{"compound": "Ti₂CH", "space_group": "P3m1, No. 156", "method": "linear response in PBEsol", "electron-phonon coupling strength": 0.35}
{"compound": "Lu₃IrSiTe₂", "space_group": "R3m, No. 160", "method": "DFT (r2SCAN)", "formation enthalpy [eV per atom]": -1.30}
{"compound": "AuSiP", "space_group": "R3m, No. 160", "method": "r²SCAN+D4", "magnetic moment [Bohr magnetons per atom]": 0.00}
{"compound": "Li₃IrSi", "space_group": "R3m, No. 160", "method": "DFT (r2SCAN)", "volumetric mass density [g/cc]": 6.01, "cohesive energy (E_coh) [eV per atom]": 3.78, "DOS at EF [per eV per atom]": 0.305}
{"compound": "Li₂OsIr₄Zn", "space_group": "P6̄m2, No. 187", "method": "DFT (r2SCAN)", "volumetric mass density [g/cc]": 15.60, "E_hull (compound itself excluded from the hull) [meV atom⁻¹]": 116, "cohesive energy (E_coh) [eV per atom]": 5.27, "DOS at EF [per eV per atom]": 0.77}
{"compound": "LaVGe₃", "space_group": "P6₃/mmc, No. 194", "method": "r²SCAN+rVV10", "formation enthalpy [eV per atom]": -0.67}
{"compound": "Sr2RhTl7", "space_group": "P4mm", "method": "DFT (r2SCAN)", "atomic volume [Å³ per atom]": 29.9}
{"compound": "NaVMoO₆", "space_group": "P1, No. 1", "method": "DFT (r2SCAN)", "volumetric mass density [g/cc]": 4.00, "E_hull (compound itself excluded from the hull) [meV atom⁻¹]": 58, "cohesive energy (E_coh) [eV per atom]": 5.42}
{"compound": "LiLu₂CuTe₄", "space_group": "P2₁/m, No. 11", "method": "hybrid DFT (HSE06)", "theoretical bandgap energy [eV]": 1.34}
{"compound": "Rb₂CuTaS₄", "space_group": "Fddd, No. 70", "method": "r²SCAN+rVV10", "volumetric mass density [g/cc]": 4.11, "E_hull (compound itself excluded from the hull) [meV atom⁻¹]": -13, "cohesive energy (E_coh) [eV per atom]": 4.58}
{"compound": "Li₃Sn", "space_group": "R3̄m, No. 166", "method": "r²SCAN, from the optical spectrum", "ħω_p (Drude) [eV]": 3.57}
{"compound": "InN", "method": "r²SCAN, harmonic", "ratio of the upper to the lower edge of the first phononic band gap (r2SCAN, 1 if gapless)": 1.91, "phonon ω_max (r2SCAN) [1/cm]": 598, "min ω_opt(Γ) (r2SCAN, < 0 if imaginary) [1/cm]": 87}